Simulation summary

According to PBEsol, SrLa2HfO6 (R-3, rhombohedral) has a Debye temperature from elastic wave velocities of 368.9 K.
At the CAM-B3LYP level, Cs2CaMn2Te4 (C2/m) (+2.4% biaxial strain in the (010) plane) shows a net magnetic moment μ of 0.00 μB/atom.